First-principles data

## one adsorbed Ag atom on an Al(100) substrate
transition-state theory on r2SCAN+rVV10 results
remark: this method missed its lab check on barriers
hop frequency per pathway in the easiest direction at 25 °C: 30 s⁻¹
hop frequency per pathway in the easiest direction at 100 °C: 4900 s⁻¹
hop frequency per pathway in the easiest direction at 250 °C: 1.6e+06 s⁻¹
hop frequency per pathway in the easiest direction at 400 °C: 4e+07 s⁻¹

## one adsorbed Cr atom on an Rh(111) substrate
transition-state theory on PBEsol results
remark: the same calculation in r2SCAN+rVV10 missed its lab check on barriers; functionals disagree on its spin
hop frequency per pathway in the easiest direction at 25 °C: 2.7e+09 s⁻¹
hop frequency per pathway in the easiest direction at 100 °C: 1.1e+10 s⁻¹
hop frequency per pathway in the easiest direction at 250 °C: 5.3e+10 s⁻¹
hop frequency per pathway in the easiest direction at 400 °C: 1.3e+11 s⁻¹

## adsorbed Mo monomer on Cu(111) with a quarter monolayer of Mo alloyed into the top layer
transition-state theory on PBEsol results
remark: not checked against measurements; a lower route may have been missed; functionals disagree on its spin; the added element's arrangement is assumed
hop frequency per pathway in the easiest direction at 25 °C: 2.9 s⁻¹
hop frequency per pathway in the easiest direction at 100 °C: 820 s⁻¹
hop frequency per pathway in the easiest direction at 250 °C: 520000 s⁻¹
hop frequency per pathway in the easiest direction at 400 °C: 1.9e+07 s⁻¹

## a single Al adatom on Ru(0001) under 1.5% of biaxial tension
transition-state theory on PBEsol with r2SCAN+rVV10's prefactor results
remark: not checked against measurements
hop frequency per pathway in the easiest direction at 25 °C: 1.4e+09 s⁻¹
hop frequency per pathway in the easiest direction at 100 °C: 7.1e+09 s⁻¹
hop frequency per pathway in the easiest direction at 250 °C: 4.3e+10 s⁻¹
hop frequency per pathway in the easiest direction at 400 °C: 1.2e+11 s⁻¹